melt-quenched amorphous ZnO–WO3–SiO2 (65 mol% ZnO, 20 mol% WO3, 15 mol% SiO2) | r2SCAN+rVV10 (remark: a learned potential made the glass) | density (d): 5.560 g/cc | Young's modulus: 69.7 GPa | average coordination number of the cations: 4.46 | average distance between bonded atoms: 1.904 Å | energy of formation: -2.04 eV atom⁻¹
melt-quenched amorphous SiO2–La2O3 (78 mol% SiO2, 22 mol% La2O3) | HSE06 (remark: a learned potential made the glass) | theoretical gap with tail states: 5.87 eV